interstitial H in a stack of monoclinic HfO2(010) between TiN(001) electrodes with 3.7 extra O per nm² (N = 9.4×10¹³ cm⁻², 2.2 Å from the electrode's outermost plane at interface 1) was studied in PBEsol (remark: one site in one model), where its Bader charge transfer from defect to electrode, in electrons gained by the electrode equals 0.45 and its QTAIM atomic charge of H equals 0.60 e.
Ti on Hf's site in a stack of amorphous HfO2 and amorphous SiO2 between TiN(001) electrodes with 1.7 more O per nm² (2.1 Å from the electrode's outer plane at interface 1 (with the amorphous HfO2), at a site bonded to 1 N + 6 O, 8.6×10¹³ per cm²) was studied in PBEsol (remark: one site in one model), where its Bader charge transfer from defect to electrode, in electrons gained by the electrode equals -0.17 and its QTAIM atomic charge of Ti equals 2.04 e.
Al on Hf's site in a stack of amorphous HfO2 between Ru(0001) electrodes (2.6 Å from the electrode's outer plane at interface 1, at a site bonded to 5 O + 3 Ru, 10.5×10¹³ per cm²) was studied in LAK (remark: one site in one model; includes another atom's leaving its site), where its Bader charge transfer from defect to electrode, in electrons gained by the electrode equals -0.45 and its QTAIM atomic charge of Al equals 2.58 e.
Within PBEsol, W on Hf's site in a stack of orthorhombic Hf0.5Zr0.5O2 between W(001) electrodes (interface 1, 1.7 Å from the electrode's outermost plane, site with 6 O neighbours, 7.5×10¹³ per cm²) (remark: one site in one model; the defect moves or rebonds away from this site; includes another atom's leaving its site) is found to have a Bader charge transfer from defect to electrode, in electrons gained by the electrode of -1.30 and a QTAIM atomic charge of W of 0.21 e.
Within r²SCAN, a V_O defect in a TiN(111)–orthorhombic Hf0.5Zr0.5O2–TiN(111) capacitor with 5.6×10¹⁴ cm⁻² of excess oxygen (sheet concentration of 6.3×10¹³ cm⁻² in orthorhombic-phase Hf0.5Zr0.5O2, 7.1 Å from the electrode's outer atomic plane at interface 1, site with bonds to 2 Hf and 1 Zr) (remark: one site in one model; another charge is nearly as low) is found to have a Bader charge transfer from defect to electrode, in electrons gained by the electrode of -0.01 and a shortest interatomic distance across the vacancy (Hf–Zr) of 3.21 angstrom.
the F_O substitutional defect in an Ru(0001)/amorphous Al2O3/Ru(0001) metal-insulator-metal stack (2.4 angstrom from the electrode's outer atomic plane at interface no. 1, bonding partners 2 Al and 1 Ru, 10.5×10¹³ per square centimetre) was studied in PBEsol (remark: one site in one model), where its Bader charge transfer from defect to electrode, in electrons gained by the electrode equals 0.46 and its QTAIM atomic charge of F equals -0.93 e.
Within LAK, interstitial oxygen in a stack of amorphous Al2O3 sandwiched between W(110) electrodes (N = 8.8×10¹³ cm⁻², 1.5 Å from the electrode's outermost plane at interface 2) (remark: one site in one model; unstable Bader basins) is found to have a Bader charge transfer from defect to electrode, in electrons gained by the electrode of -1.17 and a QTAIM atomic charge of O of -1.41 e.
Within LAK, La on Hf's site in a stack of monoclinic HfO2(010) between W(110) electrodes (2.6 Å from the electrode's outer plane at interface 1, at a site bonded to 5 O, 9.4×10¹³ per cm²) (remark: one site in one model) is found to have a Bader charge transfer from defect to electrode, in electrons gained by the electrode of -0.38 and a QTAIM atomic charge of La of 1.97 e.